Computed values

Task: estimate the HSE06 result for AlGeTe3 (R-3) (carriers: electrons).
Answer: effective mass m* of electrons along the axis of smallest mass from the HSE06 hybrid functional 0.26 m_e, HSE06 electron effective mass along the heaviest direction 0.75 m_e, assured conduction-band density of states effective mass at the HSE06 level 0.28 m_e, n-type Fermi surface complexity factor Nv*K* from HSE06 6.8, assured Nv*K* for electrons (HSE06) 1.5 and smallest HSE06-calculated vertical energy difference between the electron band and the next band near the CB edge 0.12 eV